Computed values

compound	case	functional	remark	core-level Br 3d5/2 binding energy (from the vacuum level of the adsorbate-free surface, calibrated to one measured line) [eV]
hydroxylated α-Al2O3(0001), with 15.3 bridging OH per nm²	Br atom (bonded to Hf; accepting 2 H bonds from O; one of 4 alike) of intact adsorbed HfBr4, coverage 0.73 per nm²	r²SCAN ΔSCF on r²SCAN+rVV10 geometries	its lab check passed, but had no case like this	72.39